Simulation summary

Ni₃Fe (I4/mmm, no. 139), under uniaxial strain of +1.5% in the [110] direction, other dimensions fixed by DFT-PBE -> average distance from each atom to its closest neighbor 2.504 angstrom, minimum distance from Fe to its nearest neighbors 2.504 angstrom, distance from iron to the furthest atom in its first coordination sphere 2.541 angstrom
IrPtGeSi (P2₁/m, no. 11), under uniaxial strain of -4.5% in the [010] direction, other dimensions fixed by DFT-PBEsol -> average distance from each atom to its closest neighbor 2.405 angstrom, minimum distance from Pt to its nearest neighbors 2.420 angstrom, distance from platinum to the furthest atom in its first coordination sphere 2.802 angstrom
MnO2 (Fd-3m), -2.25% biaxial strain in the (001) plane, other dimensions held by DFT-PBEsol -> average distance from each atom to its closest neighbor 1.884 angstrom, minimum distance from Mn to its nearest neighbors 1.884 angstrom, distance from manganese to the furthest atom in its first coordination sphere 1.893 angstrom
MgPt (P2₁3, no. 198), -1.5% biaxial (001) strain at constant perpendicular cell length by DFT-PBE -> average distance from each atom to its closest neighbor 2.645 angstrom, minimum distance from Pt to its nearest neighbors 2.645 angstrom, distance from platinum to the furthest atom in its first coordination sphere 2.755 angstrom
W₃MoB₈ (P3m1, no. 156), under uniaxial strain of +1.6% in the [0001] direction, other dimensions fixed by DFT-PBE -> average distance from each atom to its closest neighbor 1.946 angstrom, minimum distance from W to its nearest neighbors 2.234 angstrom, distance from tungsten to the furthest atom in its first coordination sphere 2.402 angstrom
RbAlO₂ (Fd3̄m, no. 227), +3% biaxial (110) strain at constant perpendicular cell length by DFT-PBE -> average distance from each atom to its closest neighbor 2.188 angstrom, minimum distance from Al to its nearest neighbors 1.780 angstrom, distance from aluminum to the furthest atom in its first coordination sphere 1.804 angstrom
B₂TaNbO₈ (I4̄m2, no. 119), under uniaxial strain of +2% in the [110] direction, other dimensions fixed by DFT (LDA) -> average distance from each atom to its closest neighbor 1.565 angstrom, minimum distance from O to its nearest neighbors 1.468 angstrom, distance from oxygen to the furthest atom in its first coordination sphere 1.469 angstrom
SnGe (C2/m, no. 12), +2.25% biaxial (001) strain at constant perpendicular cell length by DFT-PBEsol -> average distance from each atom to its closest neighbor 2.774 angstrom, minimum distance from Sn to its nearest neighbors 2.900 angstrom, distance from tin to the furthest atom in its first coordination sphere 3.675 angstrom
Sr₂BiTaO₆ (Amm2, no. 38), sheared by +1.5% between the [001] and [100] axes by DFT-PBEsol -> average distance from each atom to its closest neighbor 2.084 angstrom, minimum distance from Bi to its nearest neighbors 2.207 angstrom, distance from bismuth to the furthest atom in its first coordination sphere 2.366 angstrom
Sr₂TiTaO₆ (P4/mmm, no. 123), under uniaxial strain of +3% in the [100] direction, other dimensions fixed by DFT-PBE -> average distance from each atom to its closest neighbor 2.160 angstrom, minimum distance from Sr to its nearest neighbors 2.726 angstrom, distance from strontium to the furthest atom in its first coordination sphere 2.997 angstrom
Ca₂TiSnO₆ (P4/mmm, no. 123), same cell size and shape as Sr₂TiSnO₆ by DFT-PBEsol -> average distance from each atom to its closest neighbor 2.112 angstrom, average nearest-neighbor distance at the 12-coordinate Ca site 2.815 angstrom
V₂O₅ (Pmm2, no. 25), same cell size and shape as Ta₂O₅ by DFT-PBEsol -> average distance from each atom to its closest neighbor 1.809 angstrom, mean first-shell distance ⟨R⟩ for the V site 2.020 angstrom
stannite Cu₂MnSnS₄, under uniaxial strain of +1.5% in the [100] direction, other dimensions fixed by DFT-PBE -> average distance from each atom to its closest neighbor 2.363 angstrom, minimum distance from Sn to its nearest neighbors 2.489 angstrom, distance from tin to the furthest atom in its first coordination sphere 2.489 angstrom
LuScSi₂O₇ (C2, no. 5), +3.6% biaxial (100) strain at constant perpendicular cell length by DFT-PBEsol -> average distance from each atom to its closest neighbor 1.754 angstrom, minimum distance from Sc to its nearest neighbors 2.162 angstrom, distance from scandium to the furthest atom in its first coordination sphere 2.184 angstrom
D019 Ti3Ga (P63/mmc), +3% shear strain between [11-20] and [0001] by DFT-PBEsol -> average distance from each atom to its closest neighbor 2.755 angstrom, minimum distance from Ti to its nearest neighbors 2.747 angstrom, distance from titanium to the furthest atom in its first coordination sphere 2.884 angstrom
InAlPAs (R3m, no. 160), sheared by +4.5% between the [11̄00] and [0001] axes by DFT-PBE -> average distance from each atom to its closest neighbor 2.495 angstrom, minimum distance from P to its nearest neighbors 2.466 angstrom, distance from phosphorus to the furthest atom in its first coordination sphere 2.580 angstrom
SiO2 (Fddd), +1% uniaxial strain along [100], other dimensions held by DFT-PBEsol -> average distance from each atom to its closest neighbor 1.619 angstrom, minimum distance from O to its nearest neighbors 1.614 angstrom, distance from oxygen to the furthest atom in its first coordination sphere 1.630 angstrom
Li₄Tl₂CTe (R3̄m, no. 166), same cell size and shape as Li₄Tl₂CSe by DFT-PBE -> average distance from each atom to its closest neighbor 2.633 angstrom, average nearest-neighbor distance at the 8-coordinate Te site 2.647 angstrom
MoZrN₂ (P6̄m2, no. 187), same cell size and shape as HfZrN₂ by DFT (LDA) -> average distance from each atom to its closest neighbor 2.227 angstrom, average nearest-neighbor distance at the 6-coordinate Mo site 2.204 angstrom
rutile GeO₂ (P4₂/mnm, no. 136), sheared by +4.5% between the [100] and [001] axes by DFT-PBEsol -> average distance from each atom to its closest neighbor 1.863 angstrom, minimum distance from O to its nearest neighbors 1.863 angstrom, distance from oxygen to the furthest atom in its first coordination sphere 1.916 angstrom
AuAg9In2 (Cmmm), +1.6% uniaxial strain along [100], other dimensions held by DFT-r2SCAN -> average distance from each atom to its closest neighbor 2.920 angstrom, minimum distance from In to its nearest neighbors 2.919 angstrom, distance from indium to the furthest atom in its first coordination sphere 3.009 angstrom
Hf₃ZrO₈ (P4̄2m, no. 111), under uniaxial strain of +1% in the [001] direction, other dimensions fixed by DFT-PBE -> average distance from each atom to its closest neighbor 2.060 angstrom, minimum distance from O to its nearest neighbors 2.054 angstrom, distance from oxygen to the furthest atom in its first coordination sphere 2.081 angstrom
LuInGa₂O₆ (P3̄m1, no. 164), -3% biaxial (0001) strain at constant perpendicular cell length by DFT-PBEsol -> average distance from each atom to its closest neighbor 1.954 angstrom, minimum distance from Lu to its nearest neighbors 2.151 angstrom, distance from lutetium to the furthest atom in its first coordination sphere 2.151 angstrom
Pb2AlBiO6 (P4/mmm) by DFT (LDA) -> average distance from each atom to its closest neighbor 2.082 angstrom, unit-cell edge length a 4.009 angstrom, unit-cell parameter c 7.897 angstrom, average nearest-neighbor distance at the 6-coordinate Bi site 2.032 angstrom
WMo₃S₈, two-dimensional structure, εxx = +4.5%, other strain components zero, x ∥ shortest lattice vector by DFT-r2SCAN -> average distance from each atom to its closest neighbor 2.402 angstrom, vertical height h between the lowest and highest atoms 3.066 angstrom, minimum distance from W to its nearest neighbors 2.396 angstrom, distance from tungsten to the furthest atom in its first coordination sphere 2.436 angstrom
Ba3FeN3 (P63/m), -4.5% biaxial strain in the (0001) plane, other dimensions held by DFT-PBEsol -> average distance from each atom to its closest neighbor 2.149 angstrom, minimum distance from Fe to its nearest neighbors 1.705 angstrom, distance from iron to the furthest atom in its first coordination sphere 1.705 angstrom
InGe (I4̄m2, no. 119), same cell size and shape as PbGe by DFT-PBEsol -> average distance from each atom to its closest neighbor 2.925 angstrom, average nearest-neighbor distance at the 6-coordinate In site 2.995 angstrom
CoMo₃ (Immm, no. 71), same cell size and shape as WMo₃ by DFT-PBEsol -> average distance from each atom to its closest neighbor 2.678 angstrom, average nearest-neighbor distance at the 8-coordinate Co site 2.744 angstrom
PtTi (Pm3̄m, no. 221), same cell size and shape as CoTi by DFT-PBEsol -> average distance from each atom to its closest neighbor 2.540 angstrom, average nearest-neighbor distance at the 8-coordinate Pt site 2.540 angstrom
PbSe (Fm3̄m, no. 225), same cell size and shape as PbS by DFT-PBEsol -> average distance from each atom to its closest neighbor 2.947 angstrom, average nearest-neighbor distance at the 6-coordinate Se site 2.947 angstrom
Bi2SeTe2, sheet by DFT-PBE -> average distance from each atom to its closest neighbor 3.078 angstrom, vertical height h between the lowest and highest atoms 7.278 angstrom, unit-cell edge length a 4.340 angstrom, average nearest-neighbor distance at the 6-coordinate Bi site 3.097 angstrom
VW₂CN₂ (Cm, no. 8), +3% biaxial (010) strain at constant perpendicular cell length by DFT-PBEsol -> average distance from each atom to its closest neighbor 2.169 angstrom, minimum distance from C to its nearest neighbors 2.188 angstrom, distance from carbon to the furthest atom in its first coordination sphere 2.204 angstrom